{"compound": "Ga-site vacancy close to the Al2SiO5/GaN(0001) interface", "system": "in GaN, 6.1 Å from interface 1 (GaN (0001), Ga face, against Al2SiO5), 4 N neighbours", "method": "TASK", "remark": "one site in one model; a metastable level in HSE06; the defect moves or rebonds away from this site; not converged with the cell's size; the same calculation in HSE06 missed its lab check", "transition level above valence band of GaN (+3/+2) [eV]": 0.50}
{"compound": "N-vacancy defect near the interface between HfO2 and GaN(0001)", "system": "in GaN, 6.2 Å from interface 2 (GaN (000-1), N face, against HfO2), 4 Ga neighbours", "method": "DFT (r2SCAN)", "remark": "one site in one model; one charge is only metastable; the same calculation in HSE06 missed its lab check", "transition level above valence band of GaN (+2/+1) [eV]": -0.01, "transition level above valence band of GaN (+1/0) [eV]": 2.42, "transition level above valence band of GaN (0/-1) [eV]": 2.51}
{"compound": "missing aluminum atom near the interface of Al0.25Ga0.75N coherently grown on GaN(0001)", "system": "Al0.25Ga0.75N side, 1.6 Å from interface 1, adjacent GaN (0001) with Ga polarity, 4 N bonded site", "method": "hybrid DFT (HSE06)", "remark": "one site in one model; the defect moves or rebonds away from this site; this method missed its lab check", "transition level above valence band of GaN (+4/+3) [eV]": 0.03, "transition level below conduction band of GaN (+4/+3) [eV]": 3.18, "transition level above valence band of Al0.25Ga0.75N (+4/+3) [eV]": 0.23, "transition level below conduction band of Al0.25Ga0.75N (+4/+3) [eV]": 3.48, "transition level above valence band of GaN (+3/0) [eV]": 0.89, "transition level below conduction band of GaN (+3/0) [eV]": 2.32}
{"compound": "an O vacancy with added H near the interface of SiO2 on the polar faces of GaN", "system": "2.5 Å into the amorphous SiO2 from interface 1, the Ga face, (0001), of GaN against SiO2", "method": "TASK", "remark": "one site in one model; a metastable level in HSE06; the passivant doesn't stay bonded at the defect; the defect moves or rebonds away from this site; the same calculation in HSE06 missed its lab check", "transition level above valence band of GaN (+3/+2) [eV]": 2.24}